- the reaction Mo(CO)(NO)* → Mo(NO)* + CO* on Mo(111): rev-vdW-DF2 length of the breaking Mo-C bond in the transition state 2.74 Å, ν‡ (magnitude of the imaginary frequency, fixed slab) 12 cm^-1, net Bader charge of the adsorbate at the transition state -1.88 e, ZPE difference between transition state and initial state -0.02 eV